Computed values

compound  case  theory  remark  log10(k1/s⁻¹), forward step, T = 200 °C  log10(k1/s⁻¹), forward step, T = 300 °C  log10(k1/s⁻¹), forward step, T = 400 °C
SiH2Cl2(a) → SiHCl2(a) + H(a) on Si-terminated NbSi2(10-12) predosed to a coverage of 6.5 Br atoms/nm²  1.53 nm² cell  harmonic transition-state theory on RPBE//rev-vdW-DF2  the surface itself rearranges; an adsorbed state may be short-lived; the layer rearranges into a higher form than its reference, and a lower one may exist; the reactant is unbound in this method, so this means little  -8.5  -5.0  -2.6